C₇H₄I₂Se in No. 11 | r2SCAN+D3(BJ)-ATM | formation enthalpy: 0.17 eV per atom
AlSc₃Se₃S₃ in No. 146 | r²SCAN | formation enthalpy: -1.76 eV per atom
ordered Hf₀.₅Zr₀.₅O₂ in No. 59 | GGA-PBEsol | formation enthalpy: -3.59 eV per atom
W₂TiHfSi₄ in No. 47 | OFR2 (remark: doubtful: it includes the strain energy of another functional's geometry) | formation enthalpy: -0.14 eV per atom
Sn₄Hg₂Se₅Te in No. 156 | PET-OMAD-S (machine-learned potential) | formation enthalpy: -0.32 eV per atom
CoNa₅SeO₂ in No. 123 | MS-PBEl | formation enthalpy: -1.12 eV per atom
cadmium selenate in No. 31 | LDA (remark: doubtful: it includes the strain energy of another functional's geometry) | formation enthalpy: -1.06 eV per atom [measured: CdSeO4 (phase not stated): formation enthalpy = -633 kJ/mol (single crystal, 298 K)]
NiPt₇ in No. 225, in the ferromagnetic phase | AM05 | formation enthalpy: -0.03 eV per atom
uranium antimonide in No. 221 | MS0 | formation enthalpy: 0.01 eV per atom [measured: USb (Fm-3m): formation enthalpy = -138.5 kJ/mol (298.15 K, direct reaction calorimetry)]
Zr₂Si₅C₇ in No. 160 | PET-OMat-S (machine-learned potential) | formation enthalpy: -0.06 eV per atom
ZnCuCoSr in No. 160 | LDA (remark: doubtful: it includes the strain energy of another functional's geometry) | formation enthalpy: 0.12 eV per atom
xenon difluoride in No. 225 | rVV10 (remark: doubtful: a missing or small moment may come from starting with too little spin, or none) | formation enthalpy: -0.02 eV per atom [measured: XeF2 (solid, I4/mmm): formation enthalpy = -162.8 kJ/mol (298.15 K)]
HfSnMgO₄ in No. 74 | MACE-MPA-0 (machine-learned potential) | formation enthalpy: -2.62 eV per atom
MnV₃O₈ in No. 8 | GGA-PBEsol | formation enthalpy: -2.26 eV per atom
Ni₇Nb in No. 225 | RPA@PBEsol (remark: doubtful: it includes the strain energy of another functional's geometry) | formation enthalpy: -0.05 eV per atom
Ni₂Cu₂Co in No. 107 | r²SCAN (remark: doubtful: it includes the strain energy of another functional's geometry) | formation enthalpy: 0.07 eV per atom